Computed values

| formula | space group | case | functional | E_f [eV] |
|---|---|---|---|---|
| Ga2AlAsSb2 | Cm | neutral vacant arsenic site (VAs) (site 2 of 2), 36-atom simulation cell, with respect to the elemental phases | PET-MAD-S 1.6 (machine-learned potential) | 3.47 |
| α-PbO2-type TiO2 | - | neutral vacant titanium site (VTi), O-rich environment, 24 atoms per supercell | DFT (PBEsol) | 6.04 |
| In2GeSiO7 | Cm | neutral Cu interstitial, 33-atom cell, from the pure elements | DFT (PBE) | 2.81 |
| hafnium zirconium oxide Hf3ZrO8 | Amm2 | neutral vacant hafnium site (VHf) (site 2 of 2), 24-atom simulation cell, with respect to the elemental phases | DFT (PBE) | 16.81 |